Computed values

formula & symmetry & case & theory & result \\
\hline
Sr3Ga3Ge2SbO14 & P321 & +1.5% biaxial strain in the (0001) plane & r2SCAN & volume 13.8 Å³/atom \\
CdBeZn2S4 & P3m1 & +4.5% shear strain between [1-100] and [0001] & HISS+SOC & calculated smallest direct gap 3.414 eV \\
PdHgS2 & P3m1 & - & PBEsol & elastic constant C11 89.47 GPa; elastic constant C12 59.82 GPa; elastic constant C13 43.91 GPa; elastic constant C33 52.21 GPa; elastic constant C44 0.40 GPa \\
CdCN2 (cadmium cyanamide) & R-3m & - & HSE06@PBE & calculated smallest direct gap 3.595 eV \\